Calculations on AlHf2TaO8 [I-4] with r²SCAN (remark: doubtful) yield a harmonic average of the effective mass of holes over crystal directions of 2.009 m0.